When HfMnB4 (space group Cmmm) is calculated with r2SCAN meta-GGA, the E<sub>form</sub> is -0.67 eV per atom.
When SrCaPb (space group Pnma, #62) is calculated with HSE06 hybrid DFT, the E<sub>form</sub> is -0.60 eV per atom.
When Sr<sub>3</sub>YbS<sub>4</sub> (space group Pm-3m, #221) is calculated with r2SCAN meta-GGA, the E<sub>form</sub> is -2.42 eV per atom.
When RbHClF (space group Pmn21) is calculated with r2SCAN meta-GGA, the E<sub>form</sub> is -1.94 eV per atom.
When Li2TiGeO5 (space group Pmn21) is calculated with r2SCAN meta-GGA, the E<sub>form</sub> is -2.53 eV per atom.
We ran r²SCAN+rVV10 on Sn3(PO4)2 (space group P21/c) and found that its E<sub>form</sub> is -1.99 eV per atom.
We ran r²SCAN+rVV10 on Ca<sub>3</sub>O(OH)<sub>4</sub> (space group R-3m, #166) and found that its E<sub>form</sub> is -2.25 eV per atom.
We ran r2SCAN meta-GGA on RhBO<sub>3</sub> (space group R-3c, #167) and found that its E<sub>form</sub> is -1.76 eV per atom.